Calculated properties

the study of a defect (r2SCAN, against HSE06's band edges) predicts that an interstitial hydrogen atom (H_i) in chalcopyrite InCuS2 has a defect's formation energy in mid-gap, under the growth that favours it of 1.44 eV.
GGA-PBEsol gives the (130) AcY2S4 surface (Cmcm) a work function of 2.61 eV.